Calculated properties

According to r2SCAN meta-GGA, a neutral O monovacancy (4-fold site) in tetragonal Sr2MgRhO6 [I4/m] (30-atom supercell, referenced to the pure elements) (remark: not the ground state; doubtful) has a defect formation enthalpy ΔHf of 1.5 eV. According to HSE06 hybrid DFT, a neutral Pb monovacancy (next to 1 S and 5 Se) in orthorhombic Pb8SSe6Te [Cmmm] (32-atom supercell, referenced to the pure elements) (remark: doubtful: it includes the strain energy of another functional's geometry) has a defect formation enthalpy ΔHf of 2.8 eV. At the PET-OMat-S (machine-learned potential) level, a neutral Al-on-Sb antisite (site 1 of 2) in rhombohedral Al2PSb [R3m] (72-atom supercell, referenced to the pure elements) shows a defect formation enthalpy ΔHf of 1.9 eV. At the HSE06 hybrid DFT level, a neutral Pt-on-Ag antisite in MnPt2Ag [P4/mmm] (32-atom cell, from the pure elements) (remark: doubtful: it includes the strain energy of another functional's geometry) shows a defect formation enthalpy ΔHf of 0.0 eV. According to r2SCAN meta-GGA, a neutral Cd-on-Mg antisite in orthorhombic Mg2Cd3S5 [Imm2] (30-atom supercell, referenced to the pure elements) has a defect formation enthalpy ΔHf of 1.7 eV. At the DFT (PBEsol) level, a neutral Ba monovacancy (9-fold site) in tetragonal Ba3Ru2O7 [I4/mmm] (24-atom supercell, referenced to the pure elements) (remark: doubtful) shows a defect formation enthalpy ΔHf of 5.4 eV. At the r2SCAN meta-GGA level, a neutral Co vacancy (site 3 of 3) in TiWCo4 [P-6m2] (36-atom cell, from the pure elements) (remark: doubtful: it includes the strain energy of another functional's geometry) shows a defect formation enthalpy ΔHf of 1.3 eV. According to r2SCAN meta-GGA, a neutral Cu vacancy in ZrRhCuSi2 [I-4m2] (25-atom cell, from the pure elements) has a defect formation enthalpy ΔHf of 0.8 eV.